interstitial Fe in amorphous InGaZnO4, charge state +3, averaged over the lowest-energy site in each cell by r2SCAN (remark: a learned potential made the glass) → QTAIM charge of Fe 1.79 e, total spin moment M_tot 5 Bohr magnetons
orthorhombic iridium monosilicide (IrSi) (Pnma), iron incorporated on the silicon sublattice (Fe_Si) by r2SCAN → q_Bader(Fe) 0.83 e, magnetic moment on the Fe atom 3.35 Bohr magnetons, relaxation volume ΔV_rel 1.9 Å³, shortest iron-iridium distance 2.50 Å, shortest iron-silicon distance 2.75 Å
cubic hafnium nitride (HfN) (Fm-3m), iron diffusing by the vacancy mechanism, N-site substitutional–vacancy pair, vacancy also on the N site by r2SCAN → Bader atomic charge of iron in the transition-state configuration -1.55 e, magnetic moment of Fe at the transition state 0 Bohr magnetons, transition-state relaxation volume 16.4 Å³, closest Fe-N contact in the saddle-point configuration 1.87 Å, closest Fe-Hf contact in the saddle-point configuration 2.31 Å
TiSi (Pnma), Fe on Si's site by r2SCAN → q_Bader(Fe) -1.04 e, magnetic moment on the Fe atom 2.06 Bohr magnetons, relaxation volume ΔV_rel 1.4 Å³, shortest iron-silicon distance 2.36 Å, shortest iron-titanium distance 2.48 Å